rev-vdW-DF2 run on rhombohedral Sn2Si3C4Ge (No. 160), at 1.5 GPa finished: lattice parameter a = 3.174 Å, unit-cell edge length c = 50.15 Å, mass density = 5.036 g/cc, mean nearest-neighbor separation = 2.018 Å, shortest bond length from Sn to its first coordination sphere = 2.073 Å, largest Sn–ligand distance in the first coordination shell = 2.269 Å
DFT (LDA) run on ZnIn2GeO6 (P-6m2) (remark: doubtful: it includes the strain energy of another functional's geometry) finished: E_form = -1.84 eV atom⁻¹